Computed values

Q: What does r²SCAN+rVV10 with HSE06 band edges give for MoS2 (0001) [R3m] on an AlInAs2 (112) [P-4m2] [zincblende (110)] substrate?
A: The valence offset (film less substrate) is -0.272 eV and the conduction offset (film less substrate) is -0.260 eV.

Task: estimate the r²SCAN+rVV10 result for In (110) [I4/mmm] on CoSn (20-21) [P6/mmm], fit 4.
Answer: work of separation 1.82 J/m², shortest distance across 2.53 Å and contact potential -0.663 eV

Task: estimate the r²SCAN+rVV10 with HSE06 band edges result for ThNiSn (110) [F-43m] on a CdS (11-20) [P6_3mc] substrate.
Answer: valence offset (film less substrate) 1.81 eV and conduction offset (film less substrate) -0.150 eV

Q: What does r2SCAN give for the interface between Bi3Hf and a-Al2O3 (remark: a learned potential made the glass; this method failed a lab check: effective work function on HfO₂)?
A: The effective work function is 4.09 eV.

Q: What does r²SCAN with HSE06 band edges give for C49-TiSi2 on top of SiGe (110)?
A: The electron barrier is 0.583 eV and the hole barrier is 0.452 eV.

Q: What does HSE06+SOC give for the interface of Zn0.1875Cd0.8125Te with CdTe, (001) orientation, at the in-plane lattice constant of CdTe?
A: The electron barrier from the first layer into the second is -0.0494 eV, the hole barrier from the first layer into the second is 0.0313 eV, the calculated first layer's gap is 1.28 eV and the calculated second layer's gap is 1.27 eV.

Task: estimate the r²SCAN+rVV10 result for P63/mmc Zn(0001) on F-43m AlAs(110) (remark: this method failed a lab check: work of separation).
Answer: work of separation 0.594 J/m²

Task: estimate the r²SCAN+rVV10 result for Os (0001)/BaO-terminated BaTiO3 (001) (remark: this method failed a lab check: a work of adhesion's change between two substrates).
Answer: work of separation 0.690 J/m², work of adhesion (at most twice the metal's surface energy) 0.694 J/m² and contact angle 144 degrees

Task: estimate the r2SCAN result for CoAl on CdZnTe2(110).
Answer: interface energy 1.31 J/m²

Q: What does r²SCAN+rVV10 with HSE06 band edges give for Cu (111)/BaSO4 (001)?
A: The electron barrier is 4.34 eV.

Task: estimate the a dielectric-dependent hybrid+SOC result for the interface of CaTiO3 with KTaO3, (001) orientation, at the in-plane lattice constant of SrTiO3.
Answer: hole barrier from the first layer into the second 0.247 eV, calculated first layer's gap 3.83 eV and calculated second layer's gap 3.85 eV

Q: What does r²SCAN+rVV10 give for Nb3Sn (100) [Pm-3n] on CsCl (110) [Pm-3m] (remark: this method failed a lab check: work of separation)?
A: The work of separation is 0.625 J/m².

Q: What does r²SCAN+rVV10 with HSE06 band edges give for Au (111) [Fm-3m] on a LaAlO3 (110) [Pm-3m] substrate (remark: this method failed a lab check: a barrier's change between two metals on one substrate)?
A: The electron barrier is 1.81 eV and the hole barrier is 3.06 eV.

Task: estimate the r²SCAN+rVV10 result for P-3m1 HfSe2(0001) on P63/mmc MoSe2(0001).
Answer: work of separation 0.280 J/m², shortest distance across 3.59 Å and interface dipole 0.0337 eV

Task: estimate the r²SCAN+rVV10 with HSE06 band edges result for AlNbO4 (001) [C2/m] on a MoSe2 (0001) [P6_3/mmc] substrate.
Answer: valence offset (film less substrate) -2.79 eV and conduction offset (film less substrate) 0.920 eV

Task: estimate the r²SCAN+rVV10 with HSE06 band edges result for GeO2 (110) [P4_2/mnm] on an YF3 (010) [Pnma] substrate.
Answer: valence offset (film less substrate) 2.74 eV and conduction offset (film less substrate) -3.82 eV

Task: estimate the r2SCAN result for amorphous SiO2/HfO2 with an oxide layer of 75% Lu and 25% Ca (remark: a learned potential made the glass).
Answer: threshold shift -0.442 V, added thickness 2.33 Å and energy per cation from its crystalline oxide -0.070 eV

Q: What does r²SCAN+rVV10 give for Cu (111) [Fm-3m] on MoSi2 (110) [I4/mmm], fit 2?
A: The work of separation is 3.49 J/m², the shortest distance across is 2.51 Å and the contact potential is 0.592 eV.

Task: estimate the r²SCAN+rVV10 result for CaSnO3 (0001) [R-3] on LaAlO3 (0001) [R-3c].
Answer: work of separation 1.41 J/m², shortest distance across 2.19 Å and interface dipole -2.28 eV

Q: What does r²SCAN+rVV10 with HSE06 band edges give for La (0001) [P6_3/mmc] on an Y6WO12 (11-20) [R-3] substrate (remark: this method failed a lab check: a barrier's change between two metals on one substrate)?
A: The electron barrier is 0.0872 eV and the hole barrier is 4.33 eV.

Task: estimate the r²SCAN+rVV10 with HSE06 band edges result for AlF3 (10-11) [R-3c] on a WSe2 (0001) [P6_3/mmc] substrate.
Answer: valence offset (film less substrate) -8.76 eV and conduction offset (film less substrate) 0.569 eV

Task: estimate the r²SCAN+rVV10 result for BL BaSb2F12.
Answer: work of separation 0.277 J/m², shear stiffness 26.0 GPa/nm and gap between the layers' outermost nuclei 0.731 Å

Q: What does HSE06 with r²SCAN's spin-orbit shift give for a GeS/HfNBr van der Waals heterostructure?
A: The calculated lower sheet's gap is 2.97 eV and the calculated upper sheet's gap is 2.38 eV.

Task: estimate the derived from HSE06 and from an estimate of the branch point (r²SCAN) result for Mg3Sn2O7 (space group No. 36).
Answer: shifted height of the branch point above the conduction-band bottom -0.129 eV